Relaxed structures from a DFT study of interstitial Si at the Si core of the basal 90° Shockley partial in SiC (P63mc)

They can include metastable forms and reference structures, such as a clean host or a free molecule. Learned potentials proposed many of the starting structures, and made any amorphous part.

The defect in the dipole's cell (C448Si449, charge -1, net moment 1 μB), relaxed in r2SCAN:
897
Lattice="19.5304 -20.1947 -1.4829 17.7455 20.1947 1.5496 0 0 12.3107" pbc="T T T"
C 7.022 -2.984 -0.083
Si 5.348 -2.254 -0.099
C 19.129 -17.966 -0.01
Si 20.92 -17.34 -0.02
C 15.699 -15.427 0.008
C 20.996 -15.445 0
Si 17.47 -14.803 0.008
Si 22.785 -14.817 0.002
C 17.503 -12.909 0.022
C 22.821 -12.911 0.023
Si 15.736 -12.283 0.025
Si 21.045 -12.28 0.024
Si 26.393 -12.298 0.044
C 10.427 -10.432 0.028
C 15.734 -10.403 0.038
C 21.052 -10.385 0.039
C 26.403 -10.378 0.046
Si 13.959 -9.791 0.038
Si 19.269 -9.759 0.041
Si 24.622 -9.729 0.044
C 8.648 -7.964 0.006
Si 10.418 -7.368 0.039
C 31.853 -5.325 0.048
Si 6.943 -4.858 -0.031
Si 28.202 -4.554 0.032
C 33.825 -2.82 0.034
C 28.221 -2.594 -0.006
Si 32.078 -2.15 0.047
C 13.934 -7.91 0.052
C 19.242 -7.864 0.056
C 24.617 -7.813 0.053
C 29.988 -7.819 0.054
Si 15.688 -7.265 0.059
Si 21.013 -7.227 0.057
Si 26.403 -7.148 0.051
C 10.41 -5.517 0.06
C 15.631 -5.381 0.079
C 20.947 -5.338 0.071
C 26.385 -5.224 0.054
Si 12.134 -4.826 0.081
Si 17.375 -4.729 0.08
Si 22.713 -4.684 0.075
C 12.077 -2.94 0.126
C 17.249 -2.837 0.098
C 22.535 -2.796 0.117
Si 15.458 -2.22 0.113
Si 20.729 -2.181 0.104
Si 26.184 -2.048 0.066
C 15.224 -0.334 0.139
C 20.502 -0.299 0.109
Si 18.717 0.327 0.109
Si 23.984 0.37 0.106
Si 10.318 -2.411 0.152
C 25.761 -0.224 0.16
Si 13.406 0.279 0.19
C 9.892 -0.576 0.449
C 8.31 -0.559 1.102
Si 7.895 -2.394 1.443
C 2.956 -0.316 1.425
Si 4.775 0.297 1.372
C 4.95 2.189 1.436
Si 6.784 2.775 1.441
Si 18.262 -17.332 1.53
C 23.666 -15.462 1.536
C 18.339 -15.44 1.543
Si 14.834 -14.787 1.55
Si 20.119 -14.808 1.542
Si 7.77 -7.36 1.539
C 7.784 -5.502 1.522
C 4.459 -2.878 1.452
Si 2.741 -2.213 1.46
Si 29.237 -2.035 1.543
C 34.938 -0.291 1.545
C 29.683 -0.193 1.47
Si 36.724 0.336 1.534
Si 31.453 0.378 1.52
C 31.608 2.27 1.546
Si 33.376 2.878 1.547
C 6.824 4.686 1.495
C 12.211 9.783 1.55
Si 10.435 10.45 1.543
C 15.813 12.309 1.534
C 21.107 12.28 1.535
Si 17.597 12.931 1.531
Si 22.878 12.881 1.536
Si 12.261 12.975 1.536
C 17.668 14.822 1.514
C 22.919 14.759 1.514
Si 14.14 15.483 1.522
Si 19.456 15.451 1.507
C 19.588 17.348 1.48
Si 17.85 17.997 1.489
C 14.858 -12.902 1.562
C 20.156 -12.909 1.56
C 25.493 -12.932 1.576
Si 13.089 -12.287 1.564
Si 18.385 -12.283 1.563
Si 23.717 -12.282 1.567
C 13.085 -10.418 1.574
C 18.387 -10.395 1.578
C 23.728 -10.376 1.58
Si 11.31 -9.823 1.571
Si 16.609 -9.77 1.58
Si 21.942 -9.746 1.581
Si 27.295 -9.727 1.589
C 11.298 -7.958 1.578
C 16.58 -7.881 1.595
C 21.924 -7.843 1.593
C 27.301 -7.798 1.59
Si 13.048 -7.309 1.593
Si 18.342 -7.245 1.598
Si 23.704 -7.195 1.594
Si 29.091 -7.154 1.588
C 13.01 -5.433 1.616
C 18.277 -5.358 1.614
C 23.656 -5.298 1.605
C 29.109 -5.224 1.579
Si 9.544 -4.925 1.601
Si 14.74 -4.758 1.622
Si 20.032 -4.712 1.615
Si 30.951 -4.654 1.575
Si 25.442 -4.626 1.605
C 14.633 -2.864 1.65
C 19.885 -2.822 1.636
C 31.045 -2.759 1.558
C 25.334 -2.738 1.62
Si 18.087 -2.201 1.64
Si 34.73 -2.186 1.561
Si 23.453 -2.143 1.627
C 17.87 -0.316 1.648
C 23.157 -0.272 1.643
Si 21.369 0.341 1.635
C 10.501 2.088 1.645
C 15.912 2.205 1.638
C 21.221 2.234 1.616
C 26.425 2.371 1.606
Si 12.291 2.774 1.641
Si 17.674 2.842 1.623
Si 22.968 2.873 1.61
Si 28.166 2.996 1.558
C 12.229 4.678 1.598
C 17.598 4.731 1.599
C 22.907 4.759 1.593
C 28.177 4.852 1.564
Si 8.628 5.298 1.559
Si 14.012 5.337 1.595
Si 19.365 5.369 1.594
Si 24.66 5.41 1.585
Si 29.947 5.433 1.563
C 8.638 7.231 1.553
C 13.989 7.244 1.573
C 19.332 7.261 1.576
C 24.64 7.286 1.575
C 29.953 7.306 1.573
Si 12.203 7.872 1.566
Si 17.555 7.882 1.572
Si 22.868 7.888 1.574
Si 28.177 7.901 1.573
C 17.553 9.772 1.555
C 22.859 9.761 1.561
Si 15.781 10.409 1.551
Si 21.093 10.393 1.554
Si 26.397 10.365 1.567
C 9.559 -3.092 1.663
Si 12.854 -2.263 1.674
Si 16.071 0.31 1.668
Si 26.626 0.506 1.733
C 12.559 -0.379 1.756
Si 10.695 0.186 1.888
Si 7.498 0.209 2.75
C 5.633 -0.358 2.882
Si 6.943 -4.858 3.047
C 7.022 -2.984 2.995
Si 5.349 -2.254 2.979
C 0.303 -0.301 2.998
Si 2.102 0.325 2.975
Si 28.809 0.519 2.972
C 7.688 2.11 2.97
C 2.261 2.218 2.996
Si 4.069 2.834 2.985
Si 5.936 5.344 3.036
C 20.307 14.804 3.049
Si 22.085 15.419 3.044
C 16.948 17.36 3.037
C 19.126 -17.966 3.064
Si 20.919 -17.34 3.057
C 15.697 -15.429 3.086
C 20.995 -15.445 3.077
Si 17.468 -14.804 3.085
Si 22.785 -14.818 3.079
C 17.502 -12.91 3.1
C 22.82 -12.912 3.102
Si 15.735 -12.285 3.103
Si 21.045 -12.28 3.102
Si 26.392 -12.299 3.122
C 10.427 -10.433 3.108
C 15.734 -10.404 3.116
C 21.053 -10.385 3.117
C 26.402 -10.38 3.126
Si 13.958 -9.792 3.117
Si 19.27 -9.759 3.119
Si 24.621 -9.731 3.122
C 8.648 -7.964 3.084
C 13.934 -7.911 3.13
C 19.244 -7.863 3.133
C 24.616 -7.815 3.132
C 29.983 -7.816 3.128
Si 10.418 -7.369 3.116
Si 15.687 -7.266 3.137
Si 21.016 -7.225 3.135
Si 26.403 -7.157 3.133
C 10.41 -5.517 3.138
C 20.953 -5.335 3.148
C 31.838 -5.317 3.114
C 26.385 -5.241 3.139
Si 22.725 -4.683 3.148
Si 28.19 -4.556 3.118
C 33.781 -2.812 3.092
C 28.182 -2.589 3.101
Si 32.006 -2.147 3.09
C 32.283 -0.265 3.064
Si 34.072 0.347 3.073
C 34.227 2.239 3.083
C 29.01 2.382 3.086
Si 9.541 2.699 3.137
Si 25.563 2.942 3.144
Si 30.768 2.925 3.087
C 9.526 4.634 3.116
C 14.922 4.714 3.139
C 20.259 4.741 3.133
C 25.539 4.813 3.126
C 30.816 4.804 3.099
Si 11.316 5.304 3.128
Si 16.697 5.357 3.133
Si 22.021 5.379 3.128
Si 27.298 5.443 3.108
C 11.309 7.228 3.107
C 16.666 7.255 3.113
C 21.99 7.266 3.114
C 27.292 7.309 3.112
Si 9.531 7.878 3.092
Si 14.882 7.876 3.11
Si 20.217 7.883 3.111
Si 25.518 7.894 3.113
C 9.539 9.8 3.081
C 14.886 9.773 3.092
C 20.21 9.766 3.095
C 25.511 9.759 3.106
Si 13.111 10.42 3.088
Si 18.443 10.403 3.09
Si 23.741 10.377 3.097
C 13.142 12.327 3.075
C 18.469 12.297 3.072
C 23.744 12.252 3.08
Si 14.936 12.943 3.072
Si 20.245 12.915 3.07
C 15.008 14.836 3.06
Si 16.809 15.464 3.052
C 15.63 -5.382 3.157
Si 12.133 -4.826 3.159
Si 17.373 -4.73 3.156
C 12.077 -2.94 3.204
C 17.242 -2.839 3.174
C 22.589 -2.794 3.161
Si 10.317 -2.411 3.23
Si 15.455 -2.22 3.19
Si 20.757 -2.182 3.164
Si 26.199 -2.055 3.164
C 15.221 -0.335 3.215
C 20.517 -0.301 3.168
C 25.766 -0.224 3.235
Si 18.725 0.325 3.176
Si 23.996 0.365 3.187
C 13.226 2.173 3.191
C 18.576 2.219 3.161
C 23.843 2.259 3.152
Si 14.998 2.822 3.172
Si 20.332 2.854 3.152
Si 13.405 0.279 3.267
C 9.892 -0.576 3.527
C 8.31 -0.559 4.18
C 4.46 -2.878 4.531
Si 7.895 -2.394 4.521
Si 2.741 -2.213 4.537
C 2.957 -0.316 4.503
C 29.659 -0.192 4.546
Si 4.776 0.297 4.45
C 4.95 2.189 4.514
Si 6.784 2.775 4.519
Si 18.264 -17.331 4.606
C 23.666 -15.462 4.614
C 18.34 -15.439 4.621
Si 14.834 -14.788 4.627
Si 20.119 -14.808 4.62
C 14.857 -12.904 4.64
C 20.156 -12.909 4.638
Si 13.088 -12.29 4.642
Si 18.385 -12.283 4.641
Si 23.717 -12.282 4.646
Si 11.31 -9.823 4.649
Si 7.77 -7.361 4.617
C 7.784 -5.503 4.6
Si 30.95 -4.654 4.65
C 31.043 -2.758 4.633
Si 34.729 -2.186 4.616
Si 29.233 -2.036 4.621
C 34.93 -0.291 4.606
Si 36.72 0.336 4.603
Si 31.436 0.378 4.592
C 31.602 2.268 4.622
Si 33.371 2.876 4.623
Si 28.162 2.987 4.635
C 6.824 4.685 4.573
C 28.176 4.846 4.643
Si 8.628 5.298 4.637
Si 29.945 5.429 4.641
C 8.638 7.23 4.63
Si 12.203 7.871 4.644
Si 17.555 7.881 4.649
Si 22.868 7.887 4.65
C 12.209 9.782 4.627
C 17.554 9.771 4.632
C 22.859 9.76 4.637
Si 15.782 10.407 4.628
Si 21.093 10.393 4.631
Si 26.397 10.365 4.645
Si 10.434 10.45 4.619
C 15.815 12.306 4.611
C 21.108 12.28 4.613
Si 17.599 12.929 4.608
Si 22.879 12.881 4.614
Si 12.256 12.979 4.609
C 17.671 14.82 4.591
C 22.919 14.759 4.592
Si 14.128 15.486 4.592
Si 19.458 15.45 4.584
C 19.593 17.347 4.556
Si 17.857 17.996 4.563
C 25.493 -12.932 4.654
C 13.085 -10.421 4.653
C 18.387 -10.395 4.655
C 23.728 -10.376 4.658
Si 16.609 -9.771 4.658
Si 21.942 -9.746 4.659
Si 27.294 -9.727 4.669
C 11.298 -7.958 4.656
C 16.58 -7.881 4.673
C 21.924 -7.843 4.672
C 27.301 -7.798 4.673
Si 13.048 -7.309 4.671
Si 18.342 -7.245 4.675
Si 23.704 -7.195 4.674
Si 29.09 -7.155 4.666
C 13.01 -5.433 4.694
C 18.277 -5.358 4.69
C 23.654 -5.299 4.685
C 29.109 -5.225 4.658
Si 9.544 -4.925 4.679
Si 14.74 -4.758 4.7
Si 20.033 -4.711 4.688
Si 25.44 -4.628 4.685
C 9.559 -3.092 4.741
C 14.633 -2.864 4.728
C 19.887 -2.821 4.693
C 25.329 -2.743 4.704
Si 18.088 -2.2 4.707
Si 23.447 -2.143 4.698
C 17.872 -0.315 4.716
C 23.13 -0.275 4.707
Si 16.071 0.31 4.741
Si 21.355 0.341 4.702
C 10.501 2.088 4.723
C 15.912 2.205 4.713
C 21.216 2.235 4.692
C 26.421 2.367 4.685
Si 12.291 2.773 4.718
Si 17.674 2.841 4.696
Si 22.963 2.876 4.685
C 12.229 4.677 4.676
C 17.598 4.73 4.674
C 22.905 4.761 4.669
Si 14.012 5.336 4.673
Si 19.365 5.368 4.668
Si 24.659 5.41 4.665
C 13.988 7.244 4.651
C 19.333 7.26 4.651
C 24.64 7.285 4.655
C 29.953 7.303 4.651
Si 28.177 7.899 4.653
Si 12.855 -2.263 4.752
C 12.559 -0.379 4.834
Si 26.603 0.5 4.803
Si 10.695 0.186 4.966
Si 7.498 0.209 5.828
C 5.633 -0.358 5.96
C 7.688 2.11 6.048
C 19.128 -17.966 6.141
Si 20.919 -17.34 6.134
Si 6.943 -4.858 6.124
C 7.022 -2.984 6.073
C 33.823 -2.818 6.149
Si 5.348 -2.254 6.057
Si 32.074 -2.151 6.131
C 0.297 -0.301 6.072
C 32.306 -0.265 6.123
Si 2.099 0.325 6.051
Si 34.084 0.349 6.141
Si 28.801 0.509 6.067
C 2.26 2.218 6.072
Si 4.068 2.834 6.062
Si 5.936 5.344 6.114
C 13.143 12.326 6.146
Si 14.936 12.943 6.145
Si 20.245 12.915 6.148
C 15.008 14.836 6.127
C 20.307 14.804 6.127
Si 22.085 15.419 6.122
Si 16.808 15.464 6.124
C 16.947 17.361 6.1
C 15.7 -15.427 6.164
C 20.996 -15.445 6.154
Si 17.471 -14.802 6.163
Si 22.785 -14.817 6.157
C 17.503 -12.909 6.177
C 22.821 -12.911 6.18
Si 15.735 -12.286 6.18
Si 21.045 -12.28 6.179
Si 26.392 -12.298 6.2
C 10.427 -10.434 6.185
C 15.734 -10.405 6.194
C 21.052 -10.385 6.194
C 26.403 -10.379 6.205
Si 13.959 -9.792 6.194
Si 19.27 -9.759 6.197
Si 24.622 -9.73 6.201
C 8.648 -7.964 6.162
C 13.935 -7.911 6.208
C 19.242 -7.864 6.211
C 24.617 -7.813 6.211
C 29.988 -7.821 6.201
Si 10.418 -7.368 6.194
Si 15.688 -7.265 6.214
Si 21.013 -7.226 6.213
Si 26.402 -7.149 6.215
C 10.41 -5.517 6.216
C 15.631 -5.381 6.234
C 20.947 -5.337 6.225
C 31.852 -5.325 6.18
C 26.383 -5.224 6.226
Si 12.134 -4.826 6.237
Si 17.375 -4.729 6.233
Si 22.713 -4.683 6.223
Si 28.2 -4.556 6.202
C 17.249 -2.836 6.249
C 22.537 -2.794 6.211
C 28.221 -2.595 6.206
Si 20.729 -2.18 6.227
C 20.498 -0.298 6.237
Si 18.714 0.327 6.249
C 18.569 2.221 6.236
C 34.23 2.24 6.158
C 23.829 2.267 6.234
C 29.012 2.372 6.164
Si 9.541 2.699 6.215
Si 14.999 2.822 6.249
Si 20.321 2.858 6.224
Si 25.558 2.933 6.221
Si 30.768 2.922 6.162
C 9.526 4.634 6.194
C 14.923 4.714 6.217
C 20.255 4.744 6.208
C 25.538 4.804 6.209
C 30.815 4.8 6.178
Si 11.316 5.304 6.206
Si 16.698 5.357 6.21
Si 22.014 5.388 6.2
Si 27.298 5.432 6.189
C 11.309 7.227 6.185
C 16.667 7.255 6.191
C 21.988 7.271 6.188
C 27.293 7.3 6.192
Si 9.531 7.878 6.17
Si 14.883 7.876 6.187
Si 20.215 7.885 6.187
Si 25.519 7.893 6.192
C 9.539 9.8 6.158
C 14.886 9.773 6.169
C 20.209 9.767 6.173
C 25.512 9.758 6.184
Si 13.111 10.419 6.162
Si 18.442 10.403 6.168
Si 23.741 10.376 6.175
C 18.469 12.298 6.15
C 23.744 12.251 6.158
C 12.077 -2.94 6.282
Si 10.318 -2.411 6.308
Si 15.459 -2.22 6.266
Si 26.17 -2.051 6.261
C 15.225 -0.334 6.292
C 25.679 -0.237 6.263
Si 13.406 0.279 6.344
Si 23.935 0.372 6.251
C 13.227 2.173 6.269
C 9.892 -0.576 6.604
C 8.31 -0.559 7.258
Si 4.774 0.297 7.527
C 4.457 -2.877 7.608
Si 7.895 -2.394 7.599
Si 2.738 -2.213 7.614
Si 29.456 -2.081 7.628
C 2.954 -0.316 7.58
C 29.725 -0.187 7.614
C 4.949 2.189 7.592
Si 6.783 2.775 7.597
C 19.588 17.348 7.632
Si 17.849 17.997 7.637
Si 18.268 -17.33 7.685
C 23.666 -15.462 7.692
C 18.342 -15.438 7.698
Si 14.835 -14.792 7.706
Si 20.121 -14.807 7.697
C 14.855 -12.907 7.717
C 20.157 -12.908 7.715
C 25.493 -12.932 7.732
Si 13.087 -12.29 7.719
Si 18.386 -12.283 7.718
Si 23.717 -12.281 7.724
C 13.085 -10.421 7.729
C 18.387 -10.394 7.732
C 23.728 -10.374 7.737
Si 11.31 -9.823 7.726
Si 16.61 -9.77 7.735
Si 21.941 -9.746 7.737
Si 27.296 -9.724 7.747
C 11.298 -7.958 7.733
C 21.921 -7.845 7.75
C 27.306 -7.791 7.75
Si 7.77 -7.361 7.694
Si 13.048 -7.308 7.748
Si 29.101 -7.159 7.738
C 7.784 -5.503 7.678
C 29.137 -5.239 7.722
Si 30.985 -4.663 7.716
C 31.189 -2.776 7.661
C 25.17 -2.736 7.732
Si 34.729 -2.184 7.697
Si 23.348 -2.136 7.744
C 34.93 -0.29 7.683
Si 36.721 0.336 7.68
Si 31.491 0.385 7.658
C 31.613 2.272 7.699
Si 33.382 2.88 7.701
Si 28.16 2.958 7.709
C 6.824 4.685 7.651
C 22.894 4.78 7.739
C 28.175 4.822 7.726
Si 8.628 5.298 7.715
Si 19.365 5.369 7.746
Si 24.655 5.411 7.742
Si 29.942 5.421 7.718
C 8.638 7.231 7.708
C 13.989 7.243 7.729
C 19.333 7.261 7.729
C 24.638 7.286 7.732
C 29.95 7.297 7.729
Si 12.204 7.871 7.721
Si 17.555 7.882 7.727
Si 22.866 7.886 7.728
Si 28.176 7.898 7.73
C 12.211 9.782 7.704
C 17.553 9.772 7.71
C 22.858 9.76 7.715
Si 10.436 10.449 7.695
Si 15.781 10.408 7.705
Si 21.093 10.393 7.709
Si 26.397 10.365 7.722
C 15.813 12.309 7.688
C 21.107 12.28 7.691
Si 17.597 12.931 7.685
Si 22.879 12.881 7.692
Si 12.261 12.974 7.681
C 17.668 14.823 7.667
C 22.919 14.758 7.67
Si 14.139 15.484 7.661
Si 19.456 15.451 7.661
C 16.58 -7.88 7.75
Si 18.342 -7.244 7.752
Si 23.7 -7.195 7.751
C 13.011 -5.433 7.771
C 18.276 -5.357 7.768
C 23.643 -5.303 7.764
Si 9.544 -4.925 7.756
Si 14.741 -4.757 7.777
Si 20.031 -4.71 7.767
Si 25.418 -4.612 7.767
C 9.559 -3.093 7.819
C 14.636 -2.863 7.805
C 19.891 -2.817 7.777
Si 12.856 -2.263 7.83
Si 18.09 -2.198 7.788
C 17.873 -0.313 7.798
C 23.084 -0.258 7.786
Si 16.072 0.311 7.82
Si 21.322 0.35 7.776
Si 26.46 0.433 7.8
C 10.501 2.088 7.8
C 15.911 2.205 7.791
C 21.197 2.243 7.766
C 26.428 2.324 7.761
Si 12.291 2.774 7.796
Si 17.673 2.842 7.775
Si 22.934 2.906 7.755
C 12.23 4.678 7.754
C 17.598 4.731 7.753
Si 14.013 5.336 7.751
C 12.561 -0.378 7.912
Si 10.696 0.186 8.043
Si 7.497 0.209 8.905
C 5.632 -0.358 9.037
Si 5.347 -2.254 9.134
Si 2.098 0.325 9.129
C 7.688 2.11 9.125
Si 4.068 2.834 9.139
C 19.129 -17.966 9.221
Si 20.92 -17.34 9.213
C 15.703 -15.425 9.242
C 20.996 -15.445 9.232
Si 17.473 -14.801 9.24
Si 22.785 -14.817 9.235
C 8.648 -7.964 9.239
Si 6.942 -4.858 9.202
C 7.021 -2.984 9.15
C 33.821 -2.816 9.247
C 28.733 -2.696 9.235
Si 32.073 -2.149 9.244
Si 27.603 -1.245 9.222
C 0.296 -0.301 9.151
C 32.314 -0.26 9.218
Si 34.094 0.348 9.226
Si 29.049 0.486 9.227
C 2.26 2.218 9.15
C 34.236 2.241 9.238
Si 30.782 2.914 9.247
Si 5.936 5.344 9.191
Si 9.532 7.879 9.248
C 9.54 9.802 9.236
C 14.886 9.774 9.247
Si 13.111 10.42 9.241
Si 18.442 10.404 9.246
C 13.142 12.329 9.226
C 18.467 12.299 9.228
C 23.743 12.251 9.235
Si 14.936 12.945 9.223
Si 20.244 12.916 9.225
C 15.007 14.839 9.207
C 20.306 14.805 9.205
Si 22.084 15.419 9.2
Si 16.808 15.465 9.203
C 16.946 17.362 9.182
C 17.504 -12.908 9.255
C 22.821 -12.911 9.257
Si 15.736 -12.285 9.258
Si 21.045 -12.28 9.257
Si 26.393 -12.297 9.277
C 10.427 -10.433 9.261
C 15.734 -10.404 9.27
C 21.052 -10.386 9.272
C 26.403 -10.378 9.281
Si 13.959 -9.791 9.271
Si 19.269 -9.759 9.274
Si 24.625 -9.725 9.278
C 13.935 -7.91 9.285
C 19.241 -7.864 9.289
C 24.624 -7.802 9.287
C 29.989 -7.817 9.283
Si 10.418 -7.368 9.271
Si 15.688 -7.265 9.292
Si 21.012 -7.226 9.29
Si 26.414 -7.128 9.288
C 10.411 -5.517 9.294
C 15.631 -5.381 9.312
C 20.944 -5.336 9.304
C 31.853 -5.318 9.268
C 26.409 -5.176 9.295
Si 12.134 -4.826 9.314
Si 17.375 -4.729 9.312
Si 22.709 -4.684 9.304
Si 28.279 -4.545 9.268
C 17.25 -2.836 9.329
C 22.548 -2.789 9.32
Si 15.46 -2.219 9.345
Si 20.732 -2.175 9.321
Si 25.603 -1.911 9.339
C 20.501 -0.292 9.331
Si 18.714 0.329 9.335
Si 23.831 0.478 9.34
C 13.228 2.173 9.347
C 18.568 2.222 9.318
C 23.775 2.337 9.305
C 29.001 2.333 9.254
Si 9.541 2.699 9.292
Si 15 2.822 9.327
Si 20.32 2.86 9.309
Si 25.546 2.917 9.301
C 9.526 4.634 9.271
C 14.924 4.714 9.295
C 20.255 4.745 9.29
C 25.535 4.797 9.279
C 30.81 4.79 9.256
Si 11.316 5.305 9.284
Si 16.698 5.357 9.289
Si 22.014 5.387 9.285
Si 27.293 5.432 9.263
C 11.31 7.228 9.262
C 16.667 7.255 9.269
C 21.988 7.271 9.27
C 27.291 7.301 9.266
Si 14.883 7.876 9.265
Si 20.215 7.884 9.267
Si 25.518 7.894 9.268
C 20.209 9.767 9.251
C 25.511 9.758 9.261
Si 23.74 10.376 9.252
C 12.078 -2.939 9.359
Si 10.318 -2.411 9.386
C 15.226 -0.333 9.371
C 25.53 -0.028 9.384
Si 13.407 0.28 9.422
C 9.893 -0.576 9.682
C 8.31 -0.559 10.335
Si 4.774 0.297 10.605
C 4.457 -2.877 10.686
Si 7.895 -2.394 10.676
Si 2.738 -2.212 10.693
C 2.954 -0.315 10.658
C 4.949 2.189 10.669
Si 6.783 2.775 10.674
C 6.824 4.686 10.728
C 17.667 14.823 10.746
C 22.918 14.759 10.747
Si 14.141 15.485 10.747
Si 19.456 15.451 10.739
C 19.587 17.348 10.711
Si 17.849 17.997 10.718
Si 18.268 -17.329 10.765
C 23.666 -15.462 10.769
C 18.342 -15.438 10.777
Si 14.838 -14.784 10.783
Si 20.12 -14.807 10.776
C 14.859 -12.901 10.795
C 20.157 -12.908 10.793
C 25.493 -12.932 10.809
Si 13.089 -12.288 10.796
Si 18.385 -12.283 10.796
Si 23.717 -12.281 10.8
C 13.085 -10.419 10.807
C 18.387 -10.394 10.81
C 23.728 -10.374 10.812
Si 11.31 -9.822 10.803
Si 16.609 -9.771 10.813
Si 21.941 -9.746 10.813
Si 27.296 -9.723 10.821
C 11.298 -7.958 10.811
C 16.58 -7.88 10.828
C 21.922 -7.845 10.826
C 27.307 -7.79 10.824
Si 7.77 -7.36 10.772
Si 13.048 -7.308 10.826
Si 18.342 -7.244 10.831
Si 23.7 -7.195 10.827
Si 29.101 -7.156 10.824
C 7.784 -5.503 10.755
C 13.011 -5.433 10.849
C 18.276 -5.357 10.847
C 23.644 -5.303 10.837
C 29.138 -5.233 10.821
Si 9.544 -4.925 10.834
Si 20.031 -4.71 10.848
Si 30.986 -4.664 10.817
Si 25.42 -4.613 10.837
C 31.186 -2.779 10.836
Si 34.73 -2.184 10.789
Si 29.455 -2.072 10.843
C 34.934 -0.29 10.77
C 29.803 -0.194 10.783
Si 36.723 0.336 10.762
Si 31.532 0.388 10.788
C 26.43 2.349 10.837
C 31.625 2.276 10.785
Si 33.389 2.884 10.782
Si 28.16 2.982 10.806
C 12.229 4.678 10.832
C 17.598 4.731 10.832
C 22.896 4.779 10.834
C 28.177 4.839 10.795
Si 8.628 5.298 10.792
Si 14.012 5.337 10.829
Si 19.365 5.369 10.827
Si 24.656 5.41 10.818
Si 29.945 5.428 10.798
C 8.638 7.232 10.786
C 13.989 7.244 10.807
C 19.333 7.262 10.809
C 24.639 7.285 10.807
C 29.952 7.301 10.806
Si 12.204 7.872 10.799
Si 17.555 7.882 10.805
Si 22.867 7.886 10.807
Si 28.176 7.899 10.805
C 12.211 9.784 10.782
C 17.553 9.772 10.788
C 22.858 9.76 10.793
Si 15.781 10.409 10.783
Si 21.092 10.393 10.787
Si 26.397 10.365 10.8
Si 10.436 10.451 10.775
C 15.813 12.31 10.766
C 21.107 12.28 10.768
Si 17.597 12.932 10.764
Si 22.878 12.881 10.769
Si 12.261 12.977 10.764
Si 14.741 -4.757 10.855
C 9.559 -3.093 10.896
C 14.635 -2.863 10.883
C 19.891 -2.817 10.864
C 25.169 -2.738 10.922
Si 12.856 -2.263 10.907
Si 18.089 -2.198 10.87
Si 23.347 -2.137 10.899
C 17.873 -0.313 10.881
C 23.094 -0.26 10.891
Si 16.072 0.311 10.901
Si 21.329 0.35 10.883
C 10.501 2.088 10.878
C 15.912 2.205 10.871
C 21.2 2.242 10.855
Si 12.291 2.774 10.874
Si 17.674 2.842 10.857
Si 22.938 2.905 10.855
C 12.56 -0.378 10.989
Si 26.595 0.464 10.954
Si 10.696 0.186 11.121
Si 7.497 0.209 11.983
C 5.632 -0.358 12.114
C 0.297 -0.301 12.232
Si 2.099 0.325 12.208
Si 28.845 0.523 12.228
C 7.688 2.11 12.203
C 2.26 2.218 12.229
Si 4.068 2.834 12.217
C 32.338 -0.267 12.323
Si 34.103 0.349 12.319
C 34.237 2.241 12.319
C 29.024 2.389 12.326
Si 30.778 2.931 12.325
C 9.526 4.634 12.349
C 30.82 4.808 12.333
Si 5.936 5.344 12.269
Si 27.297 5.44 12.34
C 11.309 7.229 12.34
C 16.666 7.255 12.347
C 27.292 7.306 12.343
Si 9.532 7.879 12.325
Si 14.883 7.877 12.343
Si 20.215 7.885 12.346
Si 25.518 7.894 12.345
C 9.54 9.803 12.314
C 14.886 9.774 12.325
C 20.209 9.768 12.329
C 25.511 9.759 12.339
Si 13.111 10.421 12.32
Si 18.442 10.404 12.324
Si 23.74 10.377 12.33
C 13.142 12.33 12.307
C 18.467 12.299 12.305
C 23.743 12.251 12.313
Si 14.936 12.945 12.304
Si 20.244 12.916 12.303
C 15.007 14.839 12.29
C 20.306 14.805 12.283
Si 22.084 15.419 12.277
Si 16.808 15.465 12.284
C 16.947 17.361 12.265
C 13.227 2.173 12.425
C 18.57 2.221 12.399
C 23.838 2.265 12.378
Si 9.541 2.699 12.37
Si 14.999 2.822 12.406
Si 20.324 2.858 12.392
Si 25.564 2.934 12.375
C 14.923 4.714 12.373
C 20.256 4.745 12.37
C 25.54 4.807 12.355
Si 11.316 5.305 12.361
Si 16.697 5.357 12.367
Si 22.015 5.388 12.369
C 21.988 7.272 12.35
